crystal  case  method  remark  result
phosphosilicate glass (PSG) with P:Si = 1:8 (Si32P4O74 model)  reaction P-O + H2 → P-H + H-O of one molecule with one P-O bond, at one 1.58 Å bond of the attacked PO4 unit, selected for low transition-state energy, the leaving O bridging 1 P and 1 Si at an angle of 143°  r2SCAN+rVV10  this method missed its lab check on reaction energies; the glass is a bond-switching model  ΔG_rxn (25 °C, each gas at 1 bar) 0.58 eV; ΔG_rxn (400 °C, each gas at 1 bar) 1.06 eV; ΔG_rxn (900 °C, each gas at 1 bar) 1.71 eV
amorphous Si-O-C network in which 9% of the atoms are C and none are H (model stoichiometry Si42C10O64)  reaction Si-C + NH3 → Si-NH2 + H-C of one molecule with one Si-C bond, at a representative 1.89 Å Si–C bond, with the attacked Si coordinated by 2 O and 2 C, and the leaving C by 4 Si at 84°, 103° and 112° to that bond  r2SCAN+rVV10  this method missed its lab check on reaction energies; the glass is a bond-switching model; other bonds change too  ΔG_rxn (25 °C, each gas at 1 bar) 1.52 eV; ΔG_rxn (400 °C, each gas at 1 bar) 2.23 eV; ΔG_rxn (900 °C, each gas at 1 bar) 3.14 eV
amorphous organosilica (SiCOH) with a quarter of its siloxane linkages replaced by Si-CH2-Si (represented by Si32C16O48H32)  reaction Si-O + H2O → Si-OH + H-O of one molecule with one Si-O bond, one typical bond, r = 1.63 Å, θ(Si–O–Si) = 145°, nearest neighbors of attacked Si: 2 O and 2 C, of leaving O: 2 Si  r2SCAN+rVV10  this method missed its lab check on reaction energies; the glass is a bond-switching model  ΔG_rxn (25 °C, each gas at 1 bar) 1.37 eV; ΔG_rxn (400 °C, each gas at 1 bar) 1.97 eV; ΔG_rxn (900 °C, each gas at 1 bar) 2.74 eV
vitreous GeO2  reaction Ge-O + HF → Ge-F + H-O of one molecule with one Ge-O bond, one bond selected for low E_product, r = 1.77 Å, θ(Ge–O–Ge) = 114°, nearest neighbors of attacked Ge: 4 O, of leaving O: 2 Ge  r2SCAN+rVV10  this method missed its lab check on reaction energies; a learned potential made the glass  ΔG_rxn (25 °C, each gas at 1 bar) -0.51 eV; ΔG_rxn (400 °C, each gas at 1 bar) 0.06 eV; ΔG_rxn (900 °C, each gas at 1 bar) 0.79 eV
vitreous As2Se3  reaction As-Se + H2O → As-OH + H-Se of one molecule with one As-Se bond, scission of a representative 2.5 Å bond, with 3 Se around the attacked arsenic and 2 As subtending 88° at the leaving selenium  r2SCAN+rVV10  this method missed its lab check on reaction energies; a learned potential made the glass; the attacked bond doesn't fully break  ΔG_rxn (25 °C, each gas at 1 bar) 1.17 eV; ΔG_rxn (400 °C, each gas at 1 bar) 1.74 eV; ΔG_rxn (900 °C, each gas at 1 bar) 2.45 eV
organosilicate glass (SiCOH) with CH3/Si = 2/3 (Si27C18O45H54 model)  reaction Si-O + H2O → Si-OH + H-O of one molecule with one Si-O bond, one typical bond, r = 1.63 Å, θ(Si–O–Si) = 145°, nearest neighbors of attacked Si: 3 O and 1 C, of leaving O: 2 Si  r2SCAN+rVV10  this method missed its lab check on reaction energies; the glass is a bond-switching model  ΔG_rxn (25 °C, each gas at 1 bar) 0.47 eV; ΔG_rxn (400 °C, each gas at 1 bar) 1.06 eV; ΔG_rxn (900 °C, each gas at 1 bar) 1.81 eV
Si46N32C26H28 model of a-SiCN:H at 21 at% H  reaction Si-C + NH3 → Si-NH2 + H-C of one molecule with one Si-C bond, at one 1.92 Å bond picked for a low transition state, with the attacked Si bonded to 1 H, 1 N and 2 C, and the leaving C to 1 H and 3 Si at angles of 97°, 112° and 133° to the bond  r2SCAN+rVV10  this method missed its lab check on reaction energies; the glass is a bond-switching model; this glass's gap and easiest reactions may be those of defects  ΔG_rxn (25 °C, each gas at 1 bar) 0.09 eV; ΔG_rxn (400 °C, each gas at 1 bar) 0.69 eV; ΔG_rxn (900 °C, each gas at 1 bar) 1.45 eV
fluorosilicate glass (SiOF) with 7% F (modelled as Si36F8O68)  reaction Si-F + HF → Si-F + HF of one molecule with one Si-F bond, at one 1.58 Å bond picked as typical, with the attacked Si bonded to F at 1.58, O at 1.60, O at 1.61 and O at 1.61 Å, and the leaving F to 1 Si  r2SCAN+rVV10  this method missed its lab check on reaction energies; the glass is a bond-switching model; an exchange, so it measures only a rearrangement of the glass  Gibbs free energy of reaction at 25 °C with the byproduct released to the gas phase and each gas at 1 bar 0.00 eV; Gibbs free energy of reaction at 400 °C with the byproduct released to the gas phase and each gas at 1 bar 0.00 eV; Gibbs free energy of reaction at 900 °C with the byproduct released to the gas phase and each gas at 1 bar 0.00 eV
hydrogenated amorphous silicon carbide (SiC:H) with 42% H (modelled as Si40C44H60)  reaction Si-H + H2O → Si-OH + H2 of one molecule with one Si-H bond, at one 1.48 Å bond picked as typical, with the attacked Si bonded to H at 1.48, C at 1.85, C at 1.87 and C at 1.89 Å, and the leaving H to 1 Si  r2SCAN+rVV10  this method missed its lab check on reaction energies; the glass is a bond-switching model  Gibbs free energy of reaction at 25 °C with the byproduct released to the gas phase and each gas at 1 bar -0.90 eV; Gibbs free energy of reaction at 400 °C with the byproduct released to the gas phase and each gas at 1 bar -0.78 eV; Gibbs free energy of reaction at 900 °C with the byproduct released to the gas phase and each gas at 1 bar -0.67 eV
vitreous TiO2  reaction Ti-O + H2O → Ti-OH + H-O of one molecule with one Ti-O bond, a single typical 2.02 Å bond between the attacked Ti (bound to 6 O) and the leaving O (bound to 3 Ti, angles to the bond 101° and 138°)  r2SCAN+rVV10  this method missed its lab check on reaction energies; a learned potential made the glass; other bonds change too; the search is unsure in glasses with a metal; the attacked bond doesn't fully break  ΔG_rxn (25 °C, each gas at 1 bar) 1.26 eV; ΔG_rxn (400 °C, each gas at 1 bar) 1.90 eV; ΔG_rxn (900 °C, each gas at 1 bar) 2.73 eV
amorphous SiN:H network in which H makes up 20% of the atoms (Si44N62H26 cell)  reaction Si-H + CH3OH → Si-OCH3 + H2 of one molecule with one Si-H bond, attack at a single representative 1.47 Å bond, on a four-coordinate Si with H at 1.47 Å and N at 1.70, 1.73 and 1.78 Å, departing H bound to 1 Si  r2SCAN+rVV10  this method missed its lab check on reaction energies; the glass is a bond-switching model  Gibbs free energy of reaction at 25 °C with the byproduct released to the gas phase and each gas at 1 bar -0.60 eV; Gibbs free energy of reaction at 400 °C with the byproduct released to the gas phase and each gas at 1 bar -0.35 eV; Gibbs free energy of reaction at 900 °C with the byproduct released to the gas phase and each gas at 1 bar -0.06 eV
vitreous SiO2  reaction Si-O + NH3 → Si-NH2 + H-O of one molecule with one Si-O bond, single 1.63 Å bond picked for low TS energy, attacked Si 4-fold coordinated by O, leaving O 2-fold coordinated by Si, bond angle at that O 143°  r2SCAN+rVV10  this method missed its lab check on reaction energies; a learned potential made the glass  ΔG_rxn (25 °C, each gas at 1 bar) 0.17 eV; ΔG_rxn (400 °C, each gas at 1 bar) 0.78 eV; ΔG_rxn (900 °C, each gas at 1 bar) 1.53 eV